Computed values

- wurtzite AlN with 8.33% Lu on the cation sublattice, (0001) film, εxx = εyy = +2%, single SQS cell (Al44Lu4N48), lowest unconstrained switching pathway found, 48 f.u. switched: r2SCAN+rVV10 volume per cation site (at the transition state) 22.32 Å³, c/a ratio (at the transition state) 1.545, calculated band gap (at the transition state) 3.7 eV
- Al(CH2CHCH2)Cl adsorbed on the Al/Ni-terminated NiAl(110) surface: RPBE//rev-vdW-DF2 (remark: the same calculation in rev-vdW-DF2 missed its lab check) formation energy (against Al(s), CH4(g), HCl(g) and H2(g)) 1.95 eV
- methylated a-SiO2 (SiOCH model) with 2.8 Si-CH3 and 1.4 OH per nm², tricarbonyl(trimethylenemethane)ruthenium adsorbed on a full inhibitor layer of octylphosphonic acid (bound by OctPO3H2 + OH* → PC8H18O3* + H2O; 0.7 per nm²), 1.45 nm² supercell, gas pressure 10 Pa: transition-state theory on optB88-vdW//r2SCAN+rVV10 (remark: not checked against measurements; one patch of a glass that a learned potential made; the slab may have a lower form; with estimated vibrations) log10 of the equilibrium fractional coverage by the intact molecule, ignoring reactions (250 °C) -6.0
- H-terminated Ge(111) (one H per surface Ge atom), etch step (*Ge)GeHCl2 + HF(g) → *GeH + GeHCl2F(g) (HF breaking the last Ge-Ge back bond), lateral cell size: 1.25 nm²: r2SCAN+rVV10 zero-point correction to the activation barrier (from the adsorbed state) -0.13 eV, zero-point correction to the transition-state energy (relative to the separated reactants) -0.08 eV, zero-point correction to the adsorption energy before reaction 0.05 eV, zero-point correction to the reaction energy (from the separated reactants to the separated products) 0.00 eV
- isolated neutral Kr–Os atom pair, lowest-energy electronic solution found: scalar-relativistic r2SCAN highest occupied orbital energy (0.8 Å apart) -5.78 eV, highest occupied orbital energy (0.9 Å apart) -5.64 eV, highest occupied orbital energy (1 Å apart) -4.83 eV, highest occupied orbital energy (1.1 Å apart) -5.25 eV, highest occupied orbital energy (1.2 Å apart) -5.06 eV, highest occupied orbital energy (1.3 Å apart) -5.00 eV
- polar orthorhombic (Pca21) HfO2 with Al on 3.12% of the cation sites and F on 1.56% of the anion sites, stress-free, one quasi-random Hf31AlO63F cell, uniform polarization reversal with oxygen crossing the cation planes, through Pbcm: DFT-LDA (remark: the same calculation in r2SCAN+rVV10 missed its lab check; real films switch at far lower fields) intrinsic coercive field from the path's steepest slope (forward) 15.8 MV/cm, intrinsic coercive field from the path's steepest slope (backward) 15.8 MV/cm
- diamond cubic Si (space group Fd-3m), Ti on Si's site, charge -1, spin 1/2, about D2d symmetry: DD-PBE0 on HSE06 geometries (remark: sensitive to the k-mesh) net spin on all the Si atoms 0.36 electrons, net spin on all the Ti atoms 0.64 electrons
- binding of neutral C6H9N3O2 to [Ti(OH)4(H2O)2] in water yielding [Ti(C6H8N3O2)(OH)3] and 3 H2O, ligand, in any protonation state: L-histidinate: LC-ωPBE-D3(BJ)/SMD//B3LYP-D4 with no outer waters (remark: not checked against measurements, and ωB97M-V/SMD's mean absolute error on binding constants is 8.1 log units) log10 of the equilibrium constant at 25 °C 15.6